Simulation summary

Calculations on MgCdO2 (space group R-3m) (T = 300 K) with DFT-r2SCAN yield a 50% thermal conductivity accumulation frequency at 100 nm grain size of 115 cm⁻¹ and a 90% thermal conductivity accumulation frequency at 100 nm grain size of 327 cm⁻¹.
Calculations on chalcopyrite MgSnAs2 (space group I-42d) (at 300 K) with r2SCAN+rVV10 yield a 50% thermal conductivity accumulation frequency at 100 nm grain size of 51 cm⁻¹ and a 90% thermal conductivity accumulation frequency at 100 nm grain size of 115 cm⁻¹.
With DFT-r2SCAN, we obtain for poitevinite (CuSO4·H2O) (T = 300 K) a 50% thermal conductivity accumulation frequency at 100 nm grain size of 64 cm⁻¹ and a 90% thermal conductivity accumulation frequency at 100 nm grain size of 191 cm⁻¹.
With r2SCAN+U, we obtain for CuMnO3 (space group P-1) (at 600 K) a 50% thermal conductivity accumulation frequency at 100 nm grain size of 104 cm⁻¹ and a 90% thermal conductivity accumulation frequency at 100 nm grain size of 289 cm⁻¹.
Calculations on BaSrMn2O5 (space group P4/mmm) (T = 600 K) with r2SCAN+U yield a 50% thermal conductivity accumulation frequency at 100 nm grain size of 98 cm⁻¹ and a 90% thermal conductivity accumulation frequency at 100 nm grain size of 288 cm⁻¹.
Calculations on BaNbVO6 (space group P3) (at 300 K) with DFT-r2SCAN yield a 50% thermal conductivity accumulation frequency at 100 nm grain size of 57 cm⁻¹ and a 90% thermal conductivity accumulation frequency at 100 nm grain size of 224 cm⁻¹.
Calculations on SrYAgTe3 (space group Pnma) (T = 300 K) with r2SCAN+rVV10 yield a 50% thermal conductivity accumulation frequency at 100 nm grain size of 31 cm⁻¹ and a 90% thermal conductivity accumulation frequency at 100 nm grain size of 101 cm⁻¹.
Calculations on SmPS4 (space group I41/acd) (at 600 K) with DFT-r2SCAN yield a 50% thermal conductivity accumulation frequency at 100 nm grain size of 36 cm⁻¹ and a 90% thermal conductivity accumulation frequency at 100 nm grain size of 70 cm⁻¹.
Calculations on Mn2GeSe4 (space group Pnma) (at 600 K) with DFT-r2SCAN yield a 50% thermal conductivity accumulation frequency at 100 nm grain size of 40 cm⁻¹ and a 90% thermal conductivity accumulation frequency at 100 nm grain size of 98 cm⁻¹.
Calculations on Na2ZnGe2Se6 (space group I4/mcm) (T = 300 K) with r2SCAN+rVV10 yield a 50% thermal conductivity accumulation frequency at 100 nm grain size of 37 cm⁻¹ and a 90% thermal conductivity accumulation frequency at 100 nm grain size of 117 cm⁻¹.
Calculations on ZnNi9O10 (space group P-1) (T = 300 K) with r2SCAN+U yield a 50% thermal conductivity accumulation frequency at 100 nm grain size of 121 cm⁻¹ and a 90% thermal conductivity accumulation frequency at 100 nm grain size of 283 cm⁻¹.
Calculations on InCrCl6 (space group C2) (at 600 K) with r2SCAN+U+rVV10 yield a 50% thermal conductivity accumulation frequency at 100 nm grain size of 43 cm⁻¹ and a 90% thermal conductivity accumulation frequency at 100 nm grain size of 90 cm⁻¹.
Calculations on CaAl2O4 (space group P21/c) (T = 600 K) with DFT-r2SCAN yield a 50% thermal conductivity accumulation frequency at 100 nm grain size of 77 cm⁻¹ and a 90% thermal conductivity accumulation frequency at 100 nm grain size of 551 cm⁻¹.
With DFT-r2SCAN, we obtain for UNCl (space group P4/nmm) (T = 600 K) a 50% thermal conductivity accumulation frequency at 100 nm grain size of 119 cm⁻¹ and a 90% thermal conductivity accumulation frequency at 100 nm grain size of 467 cm⁻¹.
With DFT-r2SCAN, we obtain for NaNbSeS (space group P63mc) (T = 300 K) a 50% thermal conductivity accumulation frequency at 100 nm grain size of 104 cm⁻¹ and a 90% thermal conductivity accumulation frequency at 100 nm grain size of 167 cm⁻¹.
Calculations on AgPN2 (space group I-42d) (T = 600 K) with DFT-r2SCAN yield a 50% thermal conductivity accumulation frequency at 100 nm grain size of 227 cm⁻¹ and a 90% thermal conductivity accumulation frequency at 100 nm grain size of 469 cm⁻¹.